DFT results

formula; symmetry; method; Re εr at 633 nm wavelength; imaginary relative permittivity (2nk) at 633 nm
Ga3IrSr; I4mm; r2SCAN; -14; 15